DFT results

With DFT (LDA), we obtain for a sheet of BiInSe3 (R3m) (1 layer) (remark: doubtful) an electron affinity of 4.92 eV. With PBEsol+D3(BJ), we obtain for the (110) surface of chalcopyrite MgSnAs2 (I-42d) (4.3 Å film) an electron affinity of 4.17 eV. Calculations on a sheet of Bi2SSeTe (R3m) (1 layer) with PBE+D3 (remark: doubtful) yield an electron affinity of 4.60 eV. With PBE+D3(BJ), we obtain for an isolated sheet of monoclinic InSb₃Te₆ (Cm) (2 layers) (remark: doubtful) an electron affinity of 4.52 eV. With HSE06@PBE, we obtain for 2H-AlN(112̄0) (7.8 Å film) an electron affinity of 2.62 eV. In the lab, AlN (wurtzite, P63mc) shows an electron affinity of 1.9 eV (298 K). Calculations on an isolated sheet of hexagonal BN (P6̄m2) (3 layers) with DFT (LDA) yield an electron affinity of 1.77 eV. Experiment gives BN (cubic, F-43m) an electron affinity of -0.3 eV. With r2SCAN+D4, we obtain for trigonal Si₃C(112̄0) (P3m1) (6.8 Å film) an electron affinity of 4.52 eV. With DFT-PBEsol, we obtain for the (001) surface of stishovite (SiO₂) (4.0 Å film) an electron affinity of 5.00 eV. In experiments on SiO2 (amorphous), the electron affinity is 0.9 eV (300 K, approximate).